First-principles data

## monoclinic Br1 Fr1 I2 K2 in Cm
PBEsol results
bulk modulus K: 12 GPa